- second structural variant of the Σ9(114) boundary in molybdenum with sulfur occupying interstice 2: r²SCAN excess volume 0.710 Å, specific grain boundary resistance 1.290 fΩ m²